Computed values

Within PBEsol, Ba₄Sr₆NiPd in #47 is found to have a density of states within about 0.4 eV of the Fermi level of 1.038 states/eV per atom.